Calculated properties

## anatase TiO2 [I41/amd], vacancy of O next to a vacancy of Ti, charge -2
r2SCAN meta-GGA results
remark: HSE06 may give another structure
Bader charge of Ti (one atom 3.1 Å from the defect's centre): 2.25 e
Bader charge of Ti (mean over 2 atoms 3.2 Å from the defect's centre): 2.30 e
Bader charge of Ti (one atom 3.3 Å from the defect's centre): 2.31 e
Bader charge of O (one atom 3.3 Å from the defect's centre): -1.19 e
Bader charge of O (mean over 3 atoms 3.4 Å from the defect's centre): -1.18 e
Bader charge of O (one atom 3.6 Å from the defect's centre): -1.19 e

## bare TiN(100) surface, surface Ti atom (bonded to 5 N, and to O of the adsorbate; 0.2 Å above the adsorbate-free surface's top heavy atom) beside intact adsorbed acetone, adsorbed at a surface density of 0.86 × 10¹⁴ per cm²
r2SCAN on r2SCAN+rVV10 geometries results
Bader charge of Ti (ground state): 2.01 e
Bader charge of Ti (with the core hole, counting its charge): 1.66 e

## TiSi2 [Fddd], C54 structure, axes b < a < c
r2SCAN meta-GGA results
Bader charge of Ti (on the site beside 10 Si): 1.22 e
Bader charge of Si (on the site beside 5 Si and 5 Ti): -0.61 e

## MIM structure with a monoclinic HfO2(010) dielectric, TiN(001) electrodes and 7.5 × 10¹⁴ cm⁻² of excess O, Ti atom (bonded to 3 O at 1.99 to 2.10 Å and 3 N at 2.10 to 2.21 Å; 4.0 Å from the defect's centre; 0.4 Å outside the electrode's outer plane) at Al on N's site (in the electrode's outer plane) in a stack
r2SCAN meta-GGA results
remark: one small model of the interface; includes a wider rearrangement of the stack; atoms move off their sites
Bader charge of Ti (ground state): 2.13 e

## Ru(0001), with a quarter layer of O in hcp hollows (2×2), Ti atom (in Cl3Ti; bonded to 3 Cl, and to 2 O and Ru of the surface) of reacted TiCl4 (split into Cl3Ti (on O and Ru) and Cl (on Ru)), coverage 0.99 per nm²
r2SCAN on r2SCAN+rVV10 geometries results
remark: other products may be lower
Bader charge of Ti (ground state): 2.05 e
Bader charge of Ti (with the core hole, counting its charge): 1.69 e
adsorbate's gain of Bader electrons with the core hole (which overstates the charge transfer): 1.21

## individual Ti atom on a free-standing 1H-MoS2 membrane with a defect cut from its upper face by removing one Mo and three S atoms bonded to it, at its adsorption site for approach from above
r2SCAN+rVV10 results
Bader charge of Ti: 1.48 e
Hirshfeld moment of Ti: 0.41 μB
net spin moment: 2 μB
shortest Ti-S distance: 2.29 Å
shortest Ti-Mo distance: 2.90 Å

## MIM capacitor with TiN(001) electrodes, amorphous HfO2 and amorphous SiO2 dielectrics and 1.7 added O per nm², Ti atom (bonded to 6 N at 2.09 to 2.13 Å; 4.2 Å into the electrode from the electrode's outer plane against the amorphous SiO2) in a stack
r2SCAN meta-GGA results
remark: one small model of the interface
Bader charge of Ti (ground state): 1.83 e

## TiN(001)/a-SiO2/TiN(001) (+1.7 O/nm²), Ti atom (bonded to 5 N at 2.06 to 2.17 Å and 1 H at 2.09 Å; bonded to the added H; in the electrode's outer plane) at interstitial H (2.0 Å into the amorphous SiO2 from the electrode's outer plane) in a stack
r2SCAN meta-GGA results
remark: one small model of the interface
Bader charge of Ti (ground state): 1.90 e

## aluminum antimonide (AlSb) [F-43m], Ti substituting for Al at an intrinsic stacking fault (ISF) on (111), q = +1
r2SCAN (VASP) results
Bader charge of Ti (on the site nearest the fault plane): 1.3 e
shortest Ti-Sb distance (on the site nearest the fault plane): 2.703 Å
displacement of Ti off its site (on the site nearest the fault plane): 0.03 Å
Bader charge of Ti (far from the fault): 1.3 e
shortest Ti-Sb distance (far from the fault): 2.700 Å
displacement of Ti off its site (far from the fault): 0.00 Å

## bare (100)-oriented silicon surface with asymmetric dimers in a primitive (2×2) pattern, Ti atom (in Br3Ti; bonded to 3 Br, and to 4 Si of the surface) of reacted TiBr4 (split into Br3Ti (on Si) and Br (on Si)), adsorbed at a surface density of 0.85 × 10¹⁴ per cm²
r2SCAN on r2SCAN+rVV10 geometries results
remark: other products may be lower; less sure, as electrons probably drifted into a level that the hole pulls down
Bader charge of Ti (with the core hole, counting its charge): 1.21 e
adsorbate's gain of Bader electrons with the core hole (which overstates the charge transfer): 0.99

## Ti on Ru's site in amorphous Ru80P20, mean over sites
r2SCAN meta-GGA results
remark: a learned potential made the glass
Bader charge of Ti: 1.46 e
Bader volume of Ti: 9.1 Å³
magnetic moment of Ti: 0.0 μB
distance from Ti to its nearest atom: 2.50 Å

## bare RuAl(110), Ti atom (bonded to 4 Cl, and to Ru of the surface) of intact adsorbed TiCl4, coverage 1.00 per nm²
r2SCAN on r2SCAN+rVV10 geometries results
remark: partly dissociated, with a bond stretched by over 18%; at best metastable, as a reacted form is lower
Bader charge of Ti (ground state): 1.61 e
Bader charge of Ti (with the core hole, counting its charge): 1.27 e
adsorbate's gain of Bader electrons with the core hole (which overstates the charge transfer): 1.21

## bare MgO(100) surface, Ti atom (bonded to 4 N, and to O of the surface) of intact adsorbed Ti(NMe2)4, adsorbed at a surface density of 0.71 × 10¹⁴ per cm²
r2SCAN on r2SCAN+rVV10 geometries results
Bader charge of Ti (ground state): 2.08 e
Bader charge of Ti (with the core hole, counting its charge): 1.78 e
adsorbate's gain of Bader electrons with the core hole (which overstates the charge transfer): 0.24

## Ir(111)-(2×2)-O (θ = 1/4, fcc sites), Ti atom (bonded to 4 N, and to O of the surface) of intact adsorbed Ti(NMe2)4, adsorbed at a surface density of 0.98 × 10¹⁴ per cm²
r2SCAN on r2SCAN+rVV10 geometries results
remark: partly dissociated, with a bond stretched by over 18%
Bader charge of Ti (ground state): 2.02 e
Bader charge of Ti (with the core hole, counting its charge): 1.69 e
adsorbate's gain of Bader electrons with the core hole (which overstates the charge transfer): 0.99

## gaseous tetramethoxotitanium (Ti(OMe)4), Ti atom (bonded to 4 O), isolated, in vacuum
r2SCAN on r2SCAN+rVV10 geometries results
Bader charge of Ti (ground state): 2.23 e
Bader charge of Ti (with the core hole, counting its charge): 2.02 e

## one Ti atom on free-standing monolayer h-BN with a single B vacancy, at 2% biaxial tension, where it lands
r2SCAN+rVV10 results
Bader charge of Ti: 1.58 e
Hirshfeld moment of Ti: 0.95 μB
net spin moment: 1 μB
shortest Ti-N distance: 1.86 Å